Benchmark for cubic CdO2 (Pa-3)

Lattice constant a
- calculated, DFT-HSE06: 5.318 Å
- calculated, DFT-r2SCAN: 5.313 Å
- calculated, DFT-PBEsol: 5.315 Å
- measured: 5.313 Å (cubic)